Compound	Space group	Case	Theory	Remark	Result	measured
tetragonal PtCrSbO₆	P4₂nm	-	HSE06 hybrid DFT	-	magnetization M 0.0 μ_B/atom	-
osarsite (OsAsS)	P2₁/c	-	r2SCAN meta-GGA	-	crystallographic density Dx 10.02 g/cc; signed distance to the hull of all other phases (positive above) -49 meV atom⁻¹; cohesive energy per atom 5.05 eV/atom	density = 10.07 g/cm³ (arsenopyrite type, 298 K, X-ray density)
orthorhombic HfGa intermetallic	Pbcm	(001) surface	r2SCAN meta-GGA	-	surface energy σ 1.9 J/m2	-
Bi2Ge3O9	P63/m	Zn on Bi's site	the study of a defect (r²SCAN, against HSE06's band edges, with one trapped carrier's self-interaction removed)	-	defect formation energy at mid-gap under the most favorable growth conditions 1.64 eV; E_form (lowest-energy defect site, midgap EF, growth conditions favouring the defect) 1.64 eV	-
tetragonal yttrium nickel phosphide YNi₄P₂	P4₂/mnm	(100) surface	r2SCAN meta-GGA	-	r2SCAN molecular adsorption energy of NH₃ -1.16 eV	-
hexagonal yttrium copper silicide YCuSi	P6₃/mmc	-	r2SCAN meta-GGA	-	magnetization M 0.0 μ_B/atom	-
Zn12Ti23GeO60	Cm	-	r2SCAN meta-GGA	-	formation enthalpy -2.7 eV/atom	-
monoclinic InSbSe	P2₁/m	-	HSE06 hybrid DFT	-	calculated smallest valence-to-conduction band separation at the same k-point 1.39 eV	-
tetragonal Cd₂SnSiAs₄	I-4	P substituting for Si (P_Si)	a hydrogen-like model (on r²SCAN+rVV10's band mass)	a hydrogen-like estimate	EC − ED (HSE06) 0.00 eV; ionisation energy of the defect's deepest level with respect to the nearer band edge (HSE06) 0.00 eV	-
rhombohedral Rh₂AuSn₄ intermetallic	R-3m	pair: Au Rh	PET-MAD, in a cluster expansion on structures that the potential relaxed and DFT didn't	-	order–disorder Tc (MLIP cluster expansion) 1890 K; cluster-expansion antisite content at 1000 K based on a machine-learning force field 7.1 %; energy of ordering from the cluster expansion of a machine-learned force field 45 meV atom⁻¹	-
YCu2Ga3	C2/m	-	r²SCAN+rVV10	-	volume 16 Å³ per atom	-
trigonal sodium chromium telluride NaCrTe₂	P-3m1	-	r2SCAN meta-GGA	-	formation enthalpy -0.8 eV/atom	-